Computed values

formula, symmetry, system, method, remark, substitutional energy [eV]
TaNi6Zn, P4/mmm, "W-for-Ta substitution, substitution level 1/4", MACE-MPA-0 (machine-learned potential), -, 1.10
Ir7Co, Fm-3m, "Rh substituting for Co, 1 in 4", r²SCAN, doubtful, 0.18
MnFeBr4, R-3m, "Cl substituting for Br (next to 3 Mn), 1 in 16", SevenNet-l3i5 (machine-learned potential), doubtful: it includes the strain energy of another functional's geometry, -0.36
C15 TiCo2, -, "Ta-for-Co substitution, substitution level 1/16", PET-OMat-S (machine-learned potential), -, 0.59